DFT results

Formula  Space group  System  Theory  Remark  Formation energy [eV]
RbK3Au2P2  Pm  neutral Rb-on-Au antisite, 32-atom cell, from the pure elements  GGA-PBEsol  -  2.15
CsB3H3  Fm-3m  neutral B vacancy, 28-atom cell, from the pure elements  HSE  doubtful: it includes the strain energy of another functional's geometry  3.20